Calculated properties

crystal; symmetry; case; functional; remark; surface energy σ [J m-2]
ZnGaAsS (01-18); No. 160; -; r²SCAN; -; 0.61
VNi15Sn4 (112); No. 123; NSP calculation; r²SCAN; -; 1.97
MoN (10-11); No. 194; -; r²SCAN; -; 2.14
HfZrSb (210); No. 62; -; r²SCAN; -; 1.40
Cu2BeSnTe4 (110); No. 82; -; r2SCAN+rVV10; may be polar; 0.56
ZnXe7I8F56 (010); No. 12; -; r2SCAN+rVV10; -; 0.14
Ca3AlTi2Si3O14F (10-4); No. 2; -; r²SCAN; -; 0.84
Mg6Ni16Si7; Fm-3m; (211) surface, no spin; r²SCAN; -; 2.03
ScVSi (001); No. 129; -; r2SCAN+rVV10; -; 1.31
SrPd2Ga2 (100); No. 129; -; r²SCAN; -; 0.97
Cu2BeSiTe4 (001); No. 121; -; r²SCAN; -; 0.47
MgInGaTe4 (100); No. 82; -; r2SCAN+rVV10; -; 0.53
Fe3Pt2 (107); No. 139; -; r²SCAN; -; 2.12
Mo5B3; I4/mcm; (103) surface; r²SCAN; -; 3.27
Mg2GeN2 (100); No. 135; -; r²SCAN; -; 1.17
Th2Ag2Zn15; R-3m; (01-12) surface; r²SCAN; -; 1.31